Relaxed structures from a DFT study of vanadium (V, which isn't a vacancy) on Si's site in SiC (P63mc)

They can include metastable forms and reference structures, such as a clean host or a free molecule. Learned potentials proposed many of the starting structures, and made any amorphous part.

A periodic cell (C200Si199V, charge +1), relaxed in HSE06:
400
Lattice="15.3638 0 0 -7.6819 13.3055 0 0 0 20.1123" pbc="T T T"
C 0 0.002 1.885
C 3.074 0 1.884
C 6.145 0 1.885
C 9.217 0 1.884
C 12.29 0.002 1.885
C -1.537 2.661 1.885
C 1.535 2.66 1.885
C 4.608 2.659 1.884
C 7.682 2.659 1.884
C 10.755 2.66 1.885
C -3.072 5.322 1.885
C -0.002 5.322 1.885
C 3.067 5.32 1.885
C 6.145 5.295 1.879
C 9.223 5.32 1.885
C -4.607 7.984 1.884
C -1.537 7.985 1.884
C 1.534 7.984 1.884
C 4.585 7.997 1.879
C 7.705 7.997 1.879
C -6.144 10.647 1.884
C -3.073 10.645 1.885
C 0 10.645 1.885
C 3.071 10.647 1.884
C 6.145 10.65 1.885
Si -0.002 1.775 2.515
Si 3.068 1.771 2.516
Si 6.145 1.771 2.517
Si 9.222 1.771 2.516
Si 12.292 1.775 2.515
Si -1.537 4.434 2.515
Si 1.527 4.43 2.515
Si 4.584 4.422 2.525
Si 7.706 4.422 2.525
Si 10.763 4.43 2.515
Si -3.068 7.094 2.516
Si -0.005 7.094 2.516
Si 3.048 7.082 2.525
V 6.145 7.097 2.513
Si 9.242 7.082 2.525
Si -4.607 9.759 2.517
Si -1.537 9.758 2.515
Si 1.533 9.759 2.517
Si 4.609 9.786 2.525
Si 7.681 9.786 2.525
Si -6.146 12.424 2.516
Si -3.073 12.418 2.515
Si -0.001 12.418 2.515
Si 3.072 12.424 2.516
Si 6.145 12.429 2.515
C -0.001 1.775 4.406
C 3.071 1.773 4.406
C 6.145 1.774 4.407
C 9.219 1.773 4.406
C 12.291 1.775 4.406
C -1.537 4.435 4.406
C 1.535 4.435 4.406
C 4.604 4.43 4.409
C 7.686 4.43 4.409
C 10.755 4.435 4.406
C -3.071 7.096 4.406
C -0.002 7.096 4.406
C 3.066 7.095 4.409
C 6.145 7.097 4.412
C 9.225 7.095 4.409
C -4.609 9.758 4.407
C -1.537 9.758 4.406
C 1.536 9.758 4.407
C 4.607 9.764 4.409
C 7.684 9.764 4.409
C -6.146 12.421 4.406
C -3.073 12.419 4.406
C 0 12.419 4.406
C 3.072 12.421 4.406
C 6.145 12.42 4.406
Si 0 0.003 5.03
Si 3.073 0 5.03
Si 9.217 0 5.03
Si 12.29 0.003 5.03
Si -1.537 2.661 5.03
Si 1.534 2.66 5.03
Si 4.606 2.652 5.033
Si 7.684 2.652 5.033
Si 10.756 2.66 5.03
Si -3.071 5.322 5.03
Si -0.003 5.322 5.03
Si 3.066 5.318 5.036
Si 6.145 5.29 5.031
Si 9.225 5.318 5.036
Si -4.6 7.986 5.033
Si -1.537 7.985 5.03
Si 1.526 7.986 5.033
Si 4.581 8 5.031
Si 7.709 8 5.031
Si -3.071 10.646 5.03
Si -0.002 10.646 5.03
Si -6.139 10.652 5.033
Si 3.065 10.652 5.033
Si 6.145 10.653 5.036
Si -1.537 13.303 5.03
C 0 0.001 6.914
C 3.072 0 6.914
C 6.145 0 6.914
C 9.218 0 6.914
C 12.291 0.001 6.914
C -1.537 2.661 6.914
C 1.536 2.661 6.914
C 4.608 2.66 6.915
C 7.682 2.66 6.915
C 10.755 2.661 6.914
C -3.073 5.322 6.914
C -0.001 5.322 6.914
C 3.071 5.322 6.915
C 6.145 5.323 6.909
C 9.219 5.322 6.915
C -4.608 7.984 6.915
C -1.537 7.984 6.914
C 1.535 7.984 6.915
C 4.609 7.983 6.909
C 7.681 7.983 6.909
C -6.145 10.646 6.915
C -3.073 10.645 6.914
C -0.001 10.645 6.914
C 3.072 10.646 6.915
C 6.145 10.646 6.915
Si 1.536 0.887 7.545
Si 4.609 0.885 7.545
Si 7.681 0.885 7.545
Si 10.754 0.887 7.545
Si 13.827 0.888 7.545
Si -0.001 3.548 7.545
Si 3.071 3.546 7.546
Si 6.145 3.544 7.545
Si 9.219 3.546 7.546
Si 12.291 3.548 7.545
Si -1.537 6.21 7.545
Si 1.533 6.209 7.546
Si 4.606 6.208 7.543
Si 7.684 6.208 7.543
Si 10.757 6.209 7.546
Si -3.072 8.872 7.545
Si -0.002 8.872 7.545
Si 3.068 8.873 7.545
Si 6.145 8.873 7.543
Si 9.222 8.873 7.545
Si -4.608 11.533 7.545
Si -1.537 11.532 7.545
Si 1.534 11.533 7.545
Si 4.608 11.534 7.546
Si 7.683 11.534 7.546
C 1.536 0.887 9.435
C 4.609 0.887 9.435
C 7.681 0.887 9.435
C 10.754 0.887 9.435
C 13.827 0.887 9.435
C 0 3.548 9.435
C 3.072 3.548 9.435
C 6.145 3.549 9.433
C 9.218 3.548 9.435
C 12.291 3.548 9.435
C -1.537 6.21 9.435
C 1.536 6.209 9.435
C 4.609 6.21 9.431
C 7.681 6.21 9.431
C 10.754 6.209 9.435
C -3.073 8.871 9.435
C -0.001 8.871 9.435
C 3.073 8.87 9.433
C 6.145 8.87 9.431
C 9.217 8.87 9.433
C -4.609 11.532 9.435
C -1.537 11.532 9.435
C 1.536 11.532 9.435
C 4.609 11.532 9.435
C 7.682 11.532 9.435
Si 0 0.001 10.057
Si 3.072 0 10.057
Si 6.145 0 10.057
Si 9.218 0 10.057
Si 12.291 0.001 10.057
Si -1.537 2.661 10.057
Si 1.535 2.661 10.057
Si 4.608 2.661 10.056
Si 7.682 2.661 10.056
Si 10.755 2.661 10.057
Si -3.073 5.322 10.057
Si -0.001 5.322 10.057
Si 3.072 5.322 10.056
Si 6.145 5.322 10.055
Si 9.218 5.322 10.056
Si -4.609 7.983 10.056
Si -1.537 7.983 10.057
Si 1.535 7.983 10.056
Si 4.609 7.984 10.055
Si 7.681 7.984 10.055
Si -6.146 10.645 10.056
Si -3.073 10.645 10.057
Si -0.001 10.645 10.057
Si 3.072 10.645 10.056
Si 6.145 10.645 10.056
C 0 0 11.942
C 3.072 0 11.942
C 6.145 0 11.942
C 9.218 0 11.942
C 12.291 0 11.942
C -1.537 2.661 11.942
C 1.536 2.661 11.942
C 4.609 2.661 11.941
C 7.681 2.661 11.941
C 10.754 2.661 11.942
C -3.073 5.323 11.942
C -0.001 5.323 11.942
C 3.073 5.323 11.941
C 6.145 5.323 11.94
C 9.218 5.323 11.941
C -4.61 7.984 11.941
C -1.537 7.984 11.942
C 1.536 7.984 11.941
C 4.609 7.984 11.94
C 7.681 7.984 11.94
C -6.146 10.644 11.941
C -3.073 10.645 11.942
C -0.001 10.645 11.942
C 3.072 10.644 11.941
C 6.145 10.644 11.941
Si -0.001 1.774 12.57
Si 3.072 1.774 12.57
Si 6.145 1.774 12.57
Si 9.218 1.774 12.57
Si 12.291 1.774 12.57
Si -1.537 4.435 12.57
Si 1.536 4.435 12.569
Si 4.609 4.435 12.569
Si 7.682 4.435 12.569
Si 10.755 4.435 12.569
Si -3.073 7.096 12.57
Si -0.001 7.096 12.57
Si 3.072 7.097 12.569
Si 6.145 7.097 12.568
Si 9.218 7.097 12.569
Si -4.609 9.758 12.57
Si -1.537 9.758 12.57
Si 1.536 9.758 12.57
Si 4.609 9.758 12.569
Si 7.682 9.758 12.569
Si -6.146 12.419 12.57
Si -3.073 12.419 12.57
Si 0 12.419 12.57
Si 3.072 12.419 12.57
Si 6.145 12.419 12.569
C 0 1.774 14.462
C 3.072 1.774 14.462
C 6.145 1.774 14.462
C 9.218 1.774 14.462
C 12.291 1.774 14.462
C -1.537 4.435 14.462
C 1.536 4.435 14.461
C 4.609 4.435 14.461
C 7.682 4.435 14.461
C 10.755 4.435 14.461
C -3.073 7.096 14.462
C 0 7.096 14.462
C 3.072 7.096 14.461
C 6.145 7.097 14.461
C 9.218 7.096 14.461
C -4.61 9.758 14.462
C -1.537 9.758 14.462
C 1.536 9.758 14.462
C 4.609 9.758 14.461
C 7.682 9.758 14.461
C -6.146 12.419 14.462
C -3.073 12.419 14.462
C 0 12.419 14.462
C 3.072 12.419 14.462
C 6.145 12.419 14.461
Si 0 0.001 15.082
Si 3.073 0 15.082
Si 6.145 0 15.082
Si 9.218 0 15.082
Si 12.291 0.001 15.082
Si -1.537 2.661 15.082
Si 1.536 2.661 15.082
Si 4.608 2.661 15.081
Si 7.682 2.661 15.081
Si 10.754 2.661 15.082
Si -3.073 5.322 15.082
Si -0.001 5.322 15.082
Si 3.071 5.322 15.079
Si 6.145 5.322 15.078
Si 9.219 5.322 15.079
Si -4.609 7.984 15.081
Si -1.537 7.984 15.082
Si 1.535 7.984 15.081
Si 4.608 7.984 15.078
Si 7.682 7.984 15.078
Si -6.146 10.645 15.081
Si -3.073 10.645 15.082
Si -0.001 10.645 15.082
Si 3.072 10.645 15.081
Si 6.145 10.646 15.079
C 0 0.001 16.969
C 3.072 0 16.97
C 6.145 0 16.97
C 9.218 0 16.97
C 12.291 0.001 16.969
C -1.537 2.661 16.969
C 1.536 2.661 16.969
C 4.608 2.661 16.969
C 7.682 2.661 16.969
C 10.754 2.661 16.969
C -3.073 5.322 16.969
C -0.001 5.322 16.969
C 3.071 5.322 16.968
C 6.145 5.322 16.968
C 9.219 5.322 16.968
C -4.609 7.983 16.969
C -1.537 7.984 16.97
C 1.536 7.983 16.969
C 4.608 7.984 16.968
C 7.682 7.984 16.968
C -6.146 10.645 16.969
C -3.073 10.645 16.97
C -0.001 10.645 16.97
C 3.072 10.645 16.969
C 6.145 10.646 16.968
Si 1.536 0.887 17.596
Si 4.609 0.886 17.596
Si 7.681 0.886 17.596
Si 10.754 0.887 17.596
Si 13.827 0.888 17.596
Si -0.001 3.548 17.596
Si 3.071 3.547 17.595
Si 6.145 3.546 17.591
Si 9.219 3.547 17.595
Si 12.291 3.548 17.596
Si -1.537 6.21 17.596
Si 1.534 6.209 17.595
Si 4.606 6.208 17.586
Si 7.684 6.208 17.586
Si 10.756 6.209 17.595
Si -3.072 8.871 17.596
Si -0.001 8.871 17.596
Si 3.07 8.872 17.591
Si 6.145 8.874 17.586
Si 9.22 8.872 17.591
Si -4.609 11.532 17.596
Si -1.537 11.532 17.597
Si 1.535 11.532 17.596
Si 4.608 11.533 17.595
Si 7.682 11.533 17.595
C 1.536 0.887 19.49
C 4.609 0.888 19.49
C 7.681 0.888 19.49
C 10.754 0.887 19.49
C 13.827 0.887 19.49
C -0.001 3.548 19.49
C 3.072 3.548 19.49
C 6.145 3.548 19.489
C 9.218 3.548 19.49
C 12.291 3.548 19.49
C -1.537 6.21 19.49
C 1.536 6.209 19.49
C 4.607 6.208 19.485
C 7.684 6.208 19.485
C 10.754 6.209 19.49
C -3.074 8.871 19.49
C 0 8.871 19.49
C 3.072 8.871 19.489
C 6.145 8.873 19.485
C 9.219 8.871 19.489
C -4.61 11.531 19.49
C -1.537 11.532 19.49
C 1.536 11.531 19.49
C 4.609 11.532 19.49
C 7.681 11.532 19.49
Si 0 0.002 20.109
Si 3.072 0 20.109
Si 6.145 0 20.11
Si 9.218 0 20.109
Si 12.291 0.002 20.109
Si -1.537 2.661 20.11
Si 1.534 2.66 20.109
Si 4.606 2.659 20.108
Si 7.684 2.659 20.108
Si 10.756 2.66 20.109
Si -3.071 5.321 20.109
Si -0.002 5.321 20.109
Si 3.067 5.319 20.106
Si 6.145 5.324 20.079
Si 9.223 5.319 20.106
Si -4.607 7.982 20.108
Si -1.537 7.983 20.109
Si 1.533 7.982 20.108
Si 4.61 7.983 20.079
Si 7.681 7.983 20.079
Si -6.146 10.648 20.108
Si -3.073 10.645 20.11
Si -0.001 10.645 20.11
Si 3.072 10.648 20.108
Si 6.145 10.651 20.106

A periodic cell (C200Si199V, net moment 1 μB), relaxed in HSE06:
400
Lattice="15.3638 0 0 -7.6819 13.3055 0 0 0 20.1123" pbc="T T T"
Si 6.145 -0.001 -0.001
Si 9.218 0 -0.001
Si 12.291 -0.001 -0.001
Si 1.536 2.661 0.002
Si 9.218 5.322 -0.002
Si -4.61 7.982 -0.002
Si -1.537 7.983 -0.002
Si 1.536 7.983 0
Si 4.609 7.983 -0.002
Si 7.682 7.982 -0.002
Si 0 10.644 -0.001
Si 3.073 10.644 -0.001
C 6.145 -0.001 1.885
C 9.218 -0.001 1.885
C 12.291 -0.001 1.885
C 1.536 2.66 1.902
C 4.615 2.663 1.876
C 7.683 2.661 1.884
C 10.753 2.661 1.884
C 13.821 2.663 1.876
C -3.074 5.322 1.884
C -0.003 5.324 1.883
C 3.075 5.324 1.883
C 6.146 5.322 1.884
C 9.218 5.321 1.884
C -4.61 7.982 1.884
C -1.538 7.983 1.884
C 1.536 7.983 1.887
C 4.61 7.983 1.884
C 7.682 7.982 1.884
C -3.073 10.641 1.883
C 0 10.644 1.885
C 3.073 10.644 1.885
C 6.145 10.641 1.883
C 9.218 10.641 1.883
C -4.608 13.296 1.876
C 7.681 13.296 1.876
Si -0.018 1.761 2.499
Si 3.09 1.761 2.499
Si 6.148 1.774 2.513
Si 9.218 1.774 2.513
Si 12.289 1.774 2.513
Si -1.538 4.434 2.512
Si 1.536 4.45 2.51
Si 4.61 4.434 2.512
Si 7.682 4.434 2.513
Si 10.754 4.434 2.513
Si -3.073 7.096 2.514
Si -0.002 7.099 2.516
Si 3.075 7.099 2.516
Si 6.146 7.096 2.514
Si 9.218 7.095 2.514
Si -4.609 9.755 2.513
Si -1.537 9.756 2.514
Si 1.536 9.758 2.515
Si 4.609 9.756 2.514
Si 7.682 9.755 2.513
Si -6.146 12.415 2.511
Si -3.072 12.413 2.513
Si 0 12.418 2.514
Si 3.072 12.418 2.514
Si 6.144 12.413 2.513
C -0.069 1.718 4.369
C 3.141 1.718 4.369
C 6.155 1.774 4.405
C 9.218 1.773 4.405
C 12.281 1.774 4.405
C -1.538 4.435 4.405
C 4.611 4.435 4.405
C 7.683 4.435 4.406
C 10.753 4.435 4.406
C 1.536 4.533 4.394
C -3.074 7.096 4.406
C -0.009 7.112 4.408
C 3.081 7.113 4.408
C 6.146 7.096 4.406
C 9.218 7.095 4.406
C -4.609 9.753 4.406
C -1.536 9.758 4.405
C 1.536 9.76 4.406
C 4.608 9.758 4.405
C 7.681 9.753 4.406
C -6.146 12.409 4.404
C -3.065 12.401 4.405
C 0.001 12.418 4.406
C 3.072 12.418 4.406
C 6.137 12.401 4.405
Si 9.218 0 5.027
V 1.536 2.669 4.97
Si 4.619 2.66 5.029
Si 7.686 2.661 5.028
Si 10.75 2.661 5.028
Si 13.817 2.66 5.029
Si -0.015 5.343 5.034
Si 3.088 5.343 5.034
Si 6.148 5.322 5.028
Si 9.218 5.322 5.028
Si 12.288 5.322 5.028
Si -1.542 7.989 5.03
Si 1.536 7.988 5.028
Si 4.614 7.989 5.03
Si 7.682 7.981 5.028
Si 10.754 7.981 5.028
Si -3.071 10.637 5.028
Si 0 10.645 5.027
Si 3.073 10.645 5.027
Si 6.143 10.637 5.028
Si 9.218 10.637 5.027
Si -4.601 13.283 5.029
Si -1.536 13.303 5.026
Si 4.608 13.303 5.026
Si 7.673 13.283 5.029
C 6.145 0 6.913
C 9.218 0.001 6.913
C 12.291 0 6.913
C 4.612 2.662 6.914
C 7.683 2.662 6.914
C 10.753 2.662 6.914
C 13.825 2.662 6.914
C -3.074 5.323 6.914
C -0.006 5.33 6.918
C 3.078 5.33 6.918
C 6.146 5.323 6.914
C 9.218 5.322 6.914
C -4.61 7.983 6.914
C -1.539 7.987 6.916
C 1.536 7.985 6.914
C 4.612 7.987 6.916
C 7.682 7.983 6.914
C -6.146 10.643 6.914
C -3.074 10.644 6.915
C -0.001 10.645 6.914
C 3.073 10.645 6.914
C 6.146 10.644 6.915
C -7.683 13.304 6.914
C -4.609 13.304 6.914
C 1.536 2.68 6.957
Si 1.536 0.891 7.537
Si 4.609 0.888 7.542
Si 7.682 0.887 7.542
Si 10.754 0.887 7.542
Si 13.827 0.888 7.542
Si 6.148 3.549 7.543
Si 9.218 3.549 7.543
Si 12.289 3.549 7.543
Si -0.007 3.555 7.548
Si 3.079 3.555 7.548
Si -1.54 6.214 7.546
Si 1.536 6.212 7.544
Si 4.612 6.214 7.546
Si 7.682 6.21 7.543
Si 10.754 6.21 7.543
Si -3.075 8.872 7.545
Si -0.001 8.872 7.543
Si 3.073 8.872 7.543
Si 6.147 8.872 7.545
Si 9.218 8.87 7.543
Si -4.61 11.531 7.544
Si -1.537 11.532 7.542
Si 1.536 11.532 7.542
Si 4.61 11.532 7.542
Si 7.682 11.531 7.544
C 1.536 0.888 9.433
C 4.609 0.889 9.434
C 7.682 0.888 9.434
C 10.755 0.888 9.434
C 13.827 0.889 9.434
C 6.147 3.549 9.435
C 9.218 3.549 9.435
C 12.29 3.549 9.435
C -0.006 3.554 9.441
C 3.078 3.554 9.441
C -1.539 6.212 9.437
C 1.536 6.211 9.436
C 4.611 6.212 9.437
C 7.682 6.21 9.435
C 10.754 6.21 9.435
C -3.074 8.872 9.436
C -0.001 8.872 9.435
C 3.073 8.872 9.435
C 6.146 8.872 9.436
C 9.218 8.871 9.435
C -4.61 11.532 9.435
C -1.537 11.533 9.434
C 1.536 11.532 9.434
C 4.609 11.533 9.434
C 7.682 11.532 9.435
Si 0 0.002 10.055
Si 3.072 0.002 10.055
Si 6.145 0.001 10.055
Si 9.218 0.001 10.055
Si 12.291 0.001 10.055
Si -1.538 2.663 10.058
Si 1.536 2.665 10.051
Si 4.611 2.663 10.058
Si 7.682 2.662 10.056
Si 10.754 2.662 10.056
Si -3.074 5.323 10.057
Si -0.002 5.326 10.059
Si 3.074 5.326 10.059
Si 6.146 5.323 10.057
Si 9.218 5.323 10.056
Si -4.61 7.984 10.056
Si -1.537 7.986 10.057
Si 1.536 7.985 10.056
Si 4.61 7.986 10.057
Si 7.682 7.984 10.056
Si -6.146 10.645 10.056
Si -3.073 10.646 10.056
Si 0 10.646 10.055
Si 3.073 10.646 10.055
Si 6.146 10.646 10.056
C 0 0.001 11.941
C 3.072 0.001 11.941
C 6.145 0.001 11.941
C 9.218 0.001 11.941
C 12.291 0.001 11.941
C -1.538 2.662 11.943
C 1.536 2.663 11.94
C 4.61 2.662 11.943
C 7.682 2.662 11.942
C 10.754 2.662 11.942
C -3.073 5.323 11.943
C 0 5.325 11.944
C 3.073 5.325 11.944
C 6.146 5.323 11.943
C 9.218 5.323 11.942
C -4.61 7.984 11.942
C -1.537 7.985 11.943
C 1.536 7.985 11.942
C 4.609 7.985 11.943
C 7.682 7.984 11.942
C -6.146 10.645 11.942
C -3.073 10.646 11.942
C 0 10.645 11.942
C 3.073 10.645 11.942
C 6.145 10.646 11.942
Si 0 1.776 12.569
Si 3.072 1.776 12.569
Si 6.146 1.775 12.571
Si 9.218 1.775 12.57
Si 12.291 1.775 12.571
Si -1.537 4.436 12.571
Si 1.536 4.436 12.57
Si 4.609 4.436 12.571
Si 7.682 4.436 12.571
Si 10.754 4.436 12.571
Si -3.073 7.097 12.571
Si 0 7.098 12.572
Si 3.072 7.098 12.572
Si 6.145 7.097 12.571
Si 9.218 7.097 12.571
Si -4.609 9.758 12.57
Si -1.537 9.759 12.571
Si 1.536 9.759 12.57
Si 4.609 9.759 12.571
Si 7.682 9.758 12.57
Si -6.146 12.42 12.57
Si -3.073 12.42 12.57
Si 0 12.419 12.57
Si 3.073 12.419 12.57
Si 6.145 12.42 12.57
C 0 1.775 14.462
C 3.072 1.775 14.462
C 6.145 1.774 14.463
C 9.218 1.774 14.462
C 12.291 1.774 14.463
C -1.537 4.436 14.463
C 1.536 4.436 14.462
C 4.609 4.436 14.463
C 7.682 4.435 14.462
C 10.754 4.435 14.462
C -3.073 7.097 14.462
C 0 7.097 14.463
C 3.072 7.097 14.463
C 6.145 7.097 14.462
C 9.218 7.097 14.462
C -4.609 9.758 14.462
C -1.536 9.758 14.462
C 1.536 9.758 14.462
C 4.609 9.758 14.462
C 7.681 9.758 14.462
C -6.146 12.419 14.462
C -3.073 12.419 14.462
C 0 12.419 14.462
C 3.072 12.419 14.462
C 6.145 12.419 14.462
Si 0 0.001 15.083
Si 3.072 0.001 15.083
Si 6.145 0 15.083
Si 9.218 0 15.083
Si 12.291 0 15.083
Si -1.536 2.661 15.083
Si 1.536 2.662 15.083
Si 4.609 2.662 15.083
Si 7.682 2.661 15.083
Si 10.754 2.661 15.083
Si -3.073 5.323 15.083
Si 0 5.323 15.083
Si 3.072 5.323 15.083
Si 6.145 5.323 15.083
Si 9.218 5.322 15.083
Si -4.609 7.984 15.083
Si -1.537 7.984 15.083
Si 1.536 7.984 15.084
Si 4.609 7.984 15.083
Si 7.682 7.984 15.083
Si -6.146 10.645 15.082
Si -3.073 10.645 15.083
Si 0 10.645 15.083
Si 3.072 10.645 15.083
Si 6.145 10.645 15.083
C 0 0 16.969
C 3.072 0 16.969
C 6.146 0 16.969
C 9.218 0 16.969
C 12.291 0 16.969
C -1.536 2.661 16.969
C 1.536 2.661 16.969
C 4.609 2.661 16.969
C 7.682 2.661 16.969
C 10.754 2.661 16.969
C -3.073 5.323 16.969
C 0 5.322 16.97
C 3.072 5.322 16.97
C 6.145 5.323 16.969
C 9.218 5.322 16.969
C -4.609 7.983 16.969
C -1.537 7.983 16.969
C 1.536 7.984 16.97
C 4.609 7.983 16.969
C 7.682 7.983 16.969
C -6.146 10.644 16.967
C -3.073 10.644 16.968
C 0 10.644 16.97
C 3.072 10.644 16.97
C 6.145 10.644 16.968
Si 1.536 0.888 17.598
Si 4.609 0.887 17.597
Si 7.682 0.887 17.598
Si 10.754 0.887 17.598
Si 13.827 0.887 17.597
Si 0 3.548 17.598
Si 3.072 3.548 17.598
Si 6.146 3.548 17.596
Si 9.218 3.548 17.597
Si 12.29 3.548 17.596
Si -1.537 6.209 17.597
Si 1.536 6.21 17.598
Si 4.609 6.209 17.597
Si 7.682 6.209 17.597
Si 10.754 6.209 17.597
Si -3.073 8.87 17.597
Si 0 8.87 17.598
Si 3.073 8.87 17.598
Si 6.145 8.87 17.597
Si 9.218 8.87 17.597
Si -4.609 11.53 17.596
Si -1.537 11.531 17.598
Si 1.536 11.531 17.598
Si 4.609 11.531 17.598
Si 7.682 11.53 17.596
C 1.536 0.887 19.491
C 4.609 0.886 19.488
C 7.682 0.887 19.49
C 10.755 0.887 19.49
C 13.827 0.886 19.488
C 0 3.548 19.491
C 3.072 3.548 19.491
C 6.147 3.549 19.487
C 9.218 3.548 19.489
C 12.289 3.549 19.487
C -1.537 6.209 19.489
C 1.536 6.209 19.49
C 4.61 6.209 19.489
C 7.682 6.209 19.489
C 10.754 6.209 19.489
C -3.073 8.869 19.489
C 0 8.87 19.491
C 3.073 8.87 19.491
C 6.146 8.869 19.489
C 9.218 8.869 19.489
C -4.61 11.528 19.486
C -1.537 11.531 19.49
C 1.536 11.531 19.49
C 4.609 11.531 19.49
C 7.682 11.528 19.486
Si 4.612 2.662 20.106
Si 7.682 2.661 20.11
Si 10.754 2.661 20.11
Si 13.824 2.662 20.106
Si -3.074 5.322 20.11
Si -0.001 5.323 20.109
Si 3.074 5.323 20.11
Si 6.146 5.322 20.11
Si -6.146 10.642 20.109
Si -3.073 10.643 20.11
Si 6.146 10.643 20.11
Si -4.609 13.301 20.106
Si 7.681 13.301 20.106
